The reaction OH* + AcOH → OAc* + H2O (surface group's replacement) on amorphous InGaZnO4 with 6.9 × 10¹⁴ OH groups/cm² (simulation cell of area 1.16 nm²) was studied in HSE06-D3(BJ)//r²SCAN+rVV10 (remark: one patch of a glass that a learned potential made), where its calculated thin-slab band gap including surface states before the reaction equals 3.01 eV, its vacuum-aligned highest occupied eigenvalue of the initial slab equals -6.69 eV, its slab LUMO energy relative to vacuum before the reaction step equals -3.68 eV, its calculated E_LUMO − E_HOMO of the thin slab in the TS configuration (surface states counted) equals 3.01 eV, its calculated final-state band gap E_g of the thin slab (with surface states, without any gas-phase product) equals 2.96 eV and its highest occupied level of the slab relative to the vacuum level after the reaction and removal of any gaseous product equals -6.44 eV.
a single As_Ni substitutional defect in the first atomic layer of ferromagnetic Ni(100) was studied in BEEF-vdW on rescaled rev-vdW-DF2 geometries (remark: the same calculation in rev-vdW-DF2 missed its lab check on pure metals), where its incorporation energy of As in place of Ni (As supplied by gaseous AsH3 minus 3/2 H2, removed atom added to the ferromagnetic Ni crystal) equals -2.32 eV and its energy of segregation from the corresponding site 5.2 Å deep to this site (negative if favorable) equals -1.14 eV.
Within ωB97M-V/SMD//B3LYP-D4, the oxidation of the Si–H bond in SiH2(OH)-H by peracetic acid in aqueous solution (microsolvated by 3 additional H2O, c(etchant) = 1 mol/L, oxidation in multiple steps) (remark: this method missed its lab check) is found to have a ΔG‡ at 25 °C (maximum rise in G from the reactants or any prior minimum) of 98.2 kJ/mol, a log10 of the Eyring rate constant per bond (s⁻¹) at 25 °C and 1 M etchant of -4.4 and a log k_2 (Eyring, per bond, k_2 in M⁻¹ s⁻¹, 25 °C, infinite dilution) of -4.4.
A Ga atom (neighbours O at 1.82, 1.87 and 1.94 Å; H at 1.57 Å; nearest metal Ga at 3.14 Å; 1.57 Å from the defect) at an O vacancy holding two H (charge +2; as one H on metal and a hydroxyl; the missing O was bonded to 2 Ga and 1 Zn; nearest metals Ga at 1.9 Å, Ga at 2.2 Å, Zn at 2.6 Å, Ga at 3.0 Å and Ga at 3.6 Å) in amorphous In-Ga-Zn-O (In:Ga:Zn = 1:4:1) was studied in HSE06 ΔSCF on r²SCAN geometries (remark: not checked against measurements; a learned potential made the glass; without the cell's charged background, about 0.2 eV higher per unit of positive charge), where its Ga 2p core-level shift (CLS) from the mean Ga binding energy in the pristine film equals 0.44 eV.